DFT results

## amorphous Ga-Zn mixed oxide with a molar Ga-to-Zn ratio of 1:1, O atom (neighbours Ga at 1.84 Å (which has 4 O), Zn at 1.89 Å (4 O), Zn at 2.07 Å (4 O)), defect-free, quenched sample 7, 1 eV broadening, energy scale calibrated to ZnO's measured peak
r2SCAN with half a core hole results
remark: not checked against measurements; a learned potential made the glass
X-ray absorption cross-section σ at O K-edge peak 1 of 4: 1.13 Mb
peak absorption cross section at the oxygen K edge (2nd peak out of 4): 0.99 Mb
oxygen K-edge X-ray absorption cross section at peak 3 of 4: 0.85 Mb
O K-edge absorption cross section at the 4th of 4 peaks: 0.48 Mb

## amorphous Ga-Zn mixed oxide with a molar Ga-to-Zn ratio of 5:1, O atom (neighbours Ga at 1.82 Å (which has 4 O), Ga at 1.85 Å (4 O), Zn at 2.05 Å (5 O)), defect-free, quenched sample 2, 1 eV broadening, energy scale calibrated to ZnO's measured peak
r2SCAN with half a core hole results
remark: not checked against measurements; a learned potential made the glass
X-ray absorption cross-section σ at O K-edge peak 1 of 2: 1.55 Mb
peak absorption cross section at the oxygen K edge (2nd peak out of 2): 0.55 Mb